Calculated properties

crystal; system; functional; remark; binding energy E_b of the hafnium 4f7/2 level with respect to the vacuum level of the surface without adsorbates (calibrated to one measured line) [eV]
bare m-HfO2(001) surface; "surface Hf atom (bonded to 5 O, and to C of the adsorbate; 0.8 Å below the adsorbate-free surface's top heavy atom) beside intact adsorbed SiMe4, coverage 0.95 per nm²"; PBEsol ΔSCF on r2SCAN+rVV10 geometries; "its lab check passed, but had no case like this; the surface is metastable, as it has a lower form; its calibration, in a metal, may not carry over; less sure for a transition metal in a compound"; 21.86